Formula; Space group; Theory; Calculated band-gap energy [eV]
Hf3VN; Pm-3m; TM; 0.00